Computed values

| compound | symmetry | system | functional | remark | result |
|---|---|---|---|---|---|
| α-aluminium oxide | R-3c | Zr on the Al site paired with C on the O site, charge +1, atom: Zr with 5 O at 1.98 to 2.22 Å and 1 C at 2.16 Å, part of the defect | HSE06 ΔSCF on r2SCAN geometries | such values missed their lab check, which had only other elements | core-level Zr 3d binding-energy shift (relative to Zr on Al's site at charge +1) -1.15 eV |
| monoclinic zirconium oxide | - | O vacancy paired with Cl on the O site, charge -1, on the O site with 3 Zr at 2.05 to 2.16 Å, atom: Zr with 5 O at 2.13 to 2.34 Å and 1 Cl at 2.43 Å, 2.1 Å from the defect | PBEsol ΔSCF on r2SCAN geometries | such values missed their lab check, which had only other elements; less sure, as charge may have moved towards the hole | core-level Zr 3d binding-energy shift (relative to the perfect crystal) -2.43 eV |
| wurtzite AlN | P63mc | Y on Al's site next to Zr on Al's site, charge +1, atom: Zr with 5 N at 2.03 to 2.76 Å, part of the defect | PBEsol ΔSCF on r2SCAN geometries | such values missed their lab check, which had only other elements | core-level Zr 3d binding-energy shift (relative to Zr on Al's site at charge +1) -0.20 eV |
| ordered Hf<sub>0.5</sub>Zr<sub>0.5</sub>O<sub>2</sub> | Pc | Zr vacancy paired with Ta on the Hf site, polar orthorhombic phase, Hf and Zr in alternate (001) planes, charge -1, atom: Zr with 6 O at 2.00 to 2.27 Å, 3.8 Å from the defect | r2SCAN ΔSCF | such values missed their lab check, which had only other elements | core-level Zr 3d binding-energy shift (relative to the perfect crystal) -0.05 eV; initial-state part of the Zr 3d shift (relative to the perfect crystal) -0.05 eV; final-state (screening) part of the Zr 3d shift (relative to the perfect crystal) 0.00 eV |